NiAuMg2 (P4/mmm), +1% biaxial strain in the (110) plane by PET-OMAD-S (machine-learned potential) (remark: doubtful: it relaxed to a cell whose proportions differ from the given one's by over 8%) => total energy per atom referenced to zero strain 0.679 meV per atom, half-trace of the in-plane stress tensor (compression negative) 0.737 GPa